Computed values

At the DFT-r2SCAN level, BaO7P2Sr [Pnma] shows an electron effective mass along c of 0.54 m_e, a m_e* along b of 0.55 m_e and a m_e*[100] of 0.56 m_e.
According to DFT-r2SCAN, Ra3In2O5Cl2 [I4/mmm] has a m_e* in the ab plane of 0.23 m_e and an electron effective mass along c of 0.55 m_e.
According to r²SCAN+U+rVV10, BrCl3Mo [P-1] has a m_e*[100] of 1.6 m_e and an effective mass m_n* for electrons 19° away from [01−1] of 40 m_e.
According to DFT-r2SCAN, Ba2Cu3NaO6 [Fmmm] has an electron effective mass along c of 0.83 m_e and a m_e* along b of 1.4 m_e.
According to r²SCAN+rVV10, Cl6Cs2K3Na [C2/m] has an electron m* at 3° relative to the a–b plane normal of 0.43 m_e and an electron effective mass perpendicular to that direction of 0.45 m_e.
According to r²SCAN+rVV10, CsMnS4Sr [P21/m] has a m_e* at 6° from a of 0.84 m_e, a m_e* along b of 1.0 m_e and an electron m* at 6° relative to the a–b plane normal of 7.0 m_e.
According to r²SCAN+rVV10, SrGeSe3 [C2/m] has an electron eff. mass (17° off the (100) normal) of 0.23 m_e, a m_e* along b of 0.36 m_e and a conduction-band effective mass at 17° from the c axis of 0.61 m_e.
According to r²SCAN+rVV10, BiK2S4Sb [P2/m] has a m_e* along b of 0.20 m_e, a m_e*[100] of 0.20 m_e and a m_e* (⊥ ab) of 2.6 m_e.
At the r²SCAN+U+rVV10 level, MnSn3Br8 [R-3m] shows a m_e* in the ab plane of 0.39 m_e and an electron effective mass along c of 15 m_e.
According to DFT-r2SCAN, CaGeSe2 [Pmc21] has a m_e* along b of 0.19 m_e, a m_e*[100] of 0.34 m_e and an electron effective mass along c of 0.46 m_e.
According to r²SCAN+U, Mn2O11P3 [P-1] has an effective mass m_n* for electrons 10° away from [1−1−1] of 1.6 m_e, a m_e* at 14° from a of 3.4 m_e and an effective mass m_n* for electrons 19° away from [01−1] of 11 m_e.
At the r²SCAN+rVV10 level, Ac2Na3PuSe6 [C2/m] shows a m_e* along b of 10 m_e, a m_e* at 5° from a of 33 m_e and an electron m* at 5° relative to the a–b plane normal of 45 m_e.
At the r²SCAN+rVV10 level, Br6ErNa3 [C2] shows an electron eff. mass (13° off the (100) normal) of 1.4 m_e, a m_e* along b of 1.7 m_e and a conduction-band effective mass at 13° from the c axis of 1.9 m_e.
At the r²SCAN+rVV10 level, Cl6NaPaTl [P-31c] shows a m_e* in the ab plane of 32 m_e.
At the r²SCAN+U level, Cr2MoNa3O6 [C2/m] shows a m_e* at 4° from a of 2.1 m_e, a m_e* along b of 2.5 m_e and an electron m* at 4° relative to the a–b plane normal of 2.6 m_e.
At the r²SCAN+rVV10 level, Ba3Sb3Y [C2/c] shows an effective electron mass along a* of 0.26 m_e, an electron effective mass along c of 0.70 m_e and a m_e* along b of 1.8 m_e.
According to r²SCAN+rVV10, Cl2DyGeHo [P3m1] has a m_e* in the ab plane of 0.21 m_e and an electron effective mass along c of 0.95 m_e.
At the r²SCAN+rVV10 level, C4H7KO6 [Cc] shows a conduction-band effective mass at 14° from the c axis of 2.7 m_e, a m_e* along b of 4.0 m_e and an electron eff. mass (14° off the (100) normal) of 8.2 m_e.
At the r²SCAN+rVV10 level, BaCaTe3Zn [Cmcm] shows a m_e*[100] of 0.20 m_e, a m_e* along b of 0.66 m_e and an electron effective mass along c of 0.76 m_e.
At the r²SCAN+rVV10 level, C7H6O4N3S2Cl [P1] shows an effective electron mass m*_e (∥ [01−1]) of 3.3 m_e and a m_e*[100] of 6.2 m_e.
At the r²SCAN+rVV10 level, Cd2Cl9MgRb3 [P-3m1] shows a m_e* in the ab plane of 0.32 m_e and an electron effective mass along c of 0.35 m_e.
At the r²SCAN+rVV10 level, Y2Se3 [C2/c] shows an effective mass m_n* for electrons 3° away from [101] of 0.36 m_e, a m_e* along b of 0.39 m_e and an effective mass m_n* for electrons 2° away from [10−1] of 0.61 m_e.
According to r²SCAN+U, F2Fe2O [C2/c] has an effective mass m_n* for electrons 16° away from [10−1] of 0.49 m_e, a m_e* along b of 0.53 m_e and an effective mass m_n* for electrons 7° away from [101] of 0.56 m_e.
At the DFT-r2SCAN level, LiAuO2 [I4122] shows a m_e* in the ab plane of 1.7 m_e and an electron effective mass along c of 0.61 m_e.
At the r²SCAN+rVV10 level, C9H8OS [P212121] shows a m_e*[100] of 2.7 m_e, an electron effective mass along c of 5.7 m_e and a m_e* along b of 7.9 m_e.
According to r²SCAN+U+rVV10, Cl10Cs4Mn3 [I4/mmm] has a m_e* in the ab plane of 0.81 m_e and an electron effective mass along c of 8.9 m_e.
At the r²SCAN+rVV10 level, Br2Cl6Tl3U [C2/m] shows a m_e* along b of 7.8 m_e, an electron m* at 2° relative to the a–b plane normal of 12 m_e and a m_e* at 2° from a of 30 m_e.
According to r²SCAN+rVV10, C5H4N4S [Ibam] has an electron effective mass along c of 2.5 m_e, a m_e*[100] of 2.5 m_e and a m_e* along b of 5.3 m_e.
At the r²SCAN+rVV10 level, InSbSe3 [Cmc21] shows a m_e*[100] of 0.24 m_e, an electron effective mass along c of 0.39 m_e and a m_e* along b of 0.46 m_e.
At the r²SCAN+rVV10 level, C16H12N2S2 [P21/m] shows an effective mass m_n* for electrons 6° away from [10−1] of 1.4 m_e and an effective mass m_n* for electrons 12° away from [101] of 6.0 m_e.
According to DFT-r2SCAN, CuLi4O3 [Cc] has a m_e* along b of 36 m_e and an effective mass m_n* for electrons 6° away from [101] of 37 m_e.
According to r²SCAN+rVV10, C15H10F3NO2 [P21] has a conduction-band effective mass at 2° from the c axis of 3.4 m_e, a m_e* along b of 8.9 m_e and an electron eff. mass (2° off the (100) normal) of 24 m_e.